crystal & space group & theory & result \\
\hline
Rb$_2$TlSb & P2$_1$/m & r2SCAN+rVV10 & electrons per atom (filled shells, Rb 4p) 6.0; band centre from the valence band top (filled shells, Rb 4p) -12.14 eV; electrons per atom (filled shells, Tl 6s) 1.7; band centre from the valence band top (filled shells, Tl 6s) -5.93 eV; electrons per atom (filled shells, Tl 6p) 1.8; electrons per atom (filled shells, Sb 5s) 1.7 \\
Na3LiCe2S6 & C2/m & r²SCAN & electrons per atom (filled shells, Ce 5d) 2.2; electrons per atom (filled shells, Ce 4f) 1.0; band centre from the valence band top (filled shells, Ce 4f) -0.44 eV; electrons per atom (filled shells, S 3p) 4.8; band centre from the valence band top (filled shells, S 3p) -1.05 eV \\
MgFeRh$_2$ & P4/mmm & r²SCAN & electrons per atom (filled shells, Fe 3d) 6.4; band centre from the Fermi level (filled shells, Fe 3d) -3.56 eV; electrons per atom (filled shells, Rh 4d) 8.6; band centre from the Fermi level (filled shells, Rh 4d) -2.26 eV \\
Cu4TeS3 & Pmn21 & r²SCAN & electrons per atom (filled shells, S 3p) 4.9; band centre from the Fermi level (filled shells, S 3p) -3.61 eV \\
K9Fe2O7 & P213 & r2SCAN+U & electrons per atom (filled shells, K 3p) 5.9; band centre from the valence band top (filled shells, K 3p) -13.75 eV; electrons per atom (filled shells, Fe 3d) 6.0; band centre from the valence band top (filled shells, Fe 3d) -3.96 eV; electrons per atom (filled shells, O 2p) 5.3; band centre from the valence band top (filled shells, O 2p) -1.73 eV \\
UMn$_5$P$_3$ & Pnma & r²SCAN & electrons per atom (filled shells, U 6d) 3.1; electrons per atom (filled shells, U 5f) 3.0; band centre from the Fermi level (filled shells, U 5f) -0.71 eV; electrons per atom (filled shells, Mn 3d) 5.8; band centre from the Fermi level (filled shells, Mn 3d) -2.55 eV; electrons per atom (filled shells, P 3p) 3.8 \\
Zr2MoGa & P4/mmm & r²SCAN & electrons per atom (filled shells, Zr 4d) 3.0; band centre from the Fermi level (filled shells, Zr 4d) -1.72 eV; electrons per atom (filled shells, Mo 4d) 5.4; band centre from the Fermi level (filled shells, Mo 4d) -1.49 eV; electrons per atom (filled shells, Ga 4s) 1.1; band centre from the Fermi level (filled shells, Ga 4s) -6.60 eV \\
YScNi$_2$ & P4/mmm & r²SCAN & electrons per atom (filled shells, Y 4d) 2.3; band centre from the Fermi level (filled shells, Y 4d) -2.23 eV; electrons per atom (filled shells, Sc 3d) 1.9; band centre from the Fermi level (filled shells, Sc 3d) -2.14 eV; electrons per atom (filled shells, Ni 3d) 8.9; band centre from the Fermi level (filled shells, Ni 3d) -1.94 eV \\
PbBiSbO$_6$ & P$\bar{3}$1c & r²SCAN & electrons per atom (filled shells, Bi 6p) 1.2; band centre from the valence band top (filled shells, Bi 6p) -4.03 eV; electrons per atom (filled shells, Sb 5s) 0.7; band centre from the valence band top (filled shells, Sb 5s) -8.28 eV; electrons per atom (filled shells, Sb 5p) 1.1; band centre from the valence band top (filled shells, Sb 5p) -4.86 eV \\
V$_7$Au & Pm$\bar{3}$ & r²SCAN & electrons per atom (filled shells, V 3d) 4.0; band centre from the Fermi level (filled shells, V 3d) -1.45 eV; electrons per atom (filled shells, Au 5d) 9.3; band centre from the Fermi level (filled shells, Au 5d) -6.18 eV \\
Y$_2$Co$_3$Al$_9$ & C2/c & r²SCAN & electrons per atom (filled shells, Y 4d) 2.5; band centre from the Fermi level (filled shells, Y 4d) -2.26 eV; electrons per atom (filled shells, Co 3d) 8.1; band centre from the Fermi level (filled shells, Co 3d) -1.43 eV; electrons per atom (filled shells, Al 3p) 2.2; band centre from the Fermi level (filled shells, Al 3p) -3.30 eV \\
Mg3InBi & P-1 & r2SCAN+rVV10 & electrons per atom (filled shells, Bi 6p) 4.2; band centre from the Fermi level (filled shells, Bi 6p) -3.07 eV \\
Gd$_3$Cu$_4$Sn$_4$ & Immm & r²SCAN & electrons per atom (filled shells, Gd 5d) 2.3; band centre from the Fermi level (filled shells, Gd 5d) -2.37 eV; electrons per atom (filled shells, Gd 4f) 7.0; band centre from the Fermi level (filled shells, Gd 4f) -5.56 eV; electrons per atom (filled shells, Cu 3d) 9.7; band centre from the Fermi level (filled shells, Cu 3d) -3.09 eV \\
AgPb(SeO$_3$)$_2$ & C2/c & r²SCAN & electrons per atom (filled shells, Se 4p) 2.1; band centre from the valence band top (filled shells, Se 4p) -5.26 eV; electrons per atom (filled shells, O 2p) 4.9; band centre from the valence band top (filled shells, O 2p) -3.22 eV \\
CaLaAl$_3$O$_7$ & P2$_1$ & r²SCAN & electrons per atom (filled shells, O 2p) 5.2; band centre from the valence band top (filled shells, O 2p) -1.77 eV \\
K$_2$NpSnS$_4$ & P2/m & r2SCAN+rVV10 & electrons per atom (filled shells, K 3p) 6.0; band centre from the valence band top (filled shells, K 3p) -14.05 eV; electrons per atom (filled shells, Np 6d) 2.3; electrons per atom (filled shells, Np 5f) 3.9; band centre from the valence band top (filled shells, Np 5f) -1.33 eV; electrons per atom (filled shells, Sn 5s) 1.9 \\